Computed values

* SrIr2In9 in P6/mmm, neutral indium antisite on the iridium site, cell size N_atoms = 36: r2SCAN+D3(BJ)-ATM+SOC density of states within about 0.4 eV of the Fermi level 0.323 states/eV per atom
* Sr4MoAlO8 in Cmmm, neutral molybdenum interstitial, cell size N_atoms = 28: r²SCAN density of states within about 0.4 eV of the Fermi level 0.122 states/eV per atom, spin polarisation near the Fermi level 99.73 %, net spin moment of the cell 8 μB
* CrPd5Ru3 in Imm2: WC density of states within about 0.4 eV of the Fermi level 1.077 states/eV per atom
* YbCd2Sb2 in P-3m1, neutral helium at an interstitial site, cell size N_atoms = 30: GGA-PBEsol density of states within about 0.4 eV of the Fermi level 0.054 states/eV per atom
* TaW3N4 in C2: r²SCAN density of states within about 0.4 eV of the Fermi level 0.338 states/eV per atom, energy of mixing from WN and TaN in the I41md structure -5.645 meV/atom
* LuFe4Al8 in I4/mmm, neutral Al vacancy (14-fold site), 26-atom cell: HSE density of states within about 0.4 eV of the Fermi level 0.323 states/eV per atom, spin polarisation near the Fermi level -20.43 %, largest spin moment on one atom 2.679 μB
* Zr8CO3 in C2/m, neutral zirconium vacancy (site 2 of 3), cell size N_atoms = 36: GGA-PBEsol density of states within about 0.4 eV of the Fermi level 0.702 states/eV per atom
* SrPd2In in P63/mmc: GGA-PBEsol density of states within about 0.4 eV of the Fermi level 0.458 states/eV per atom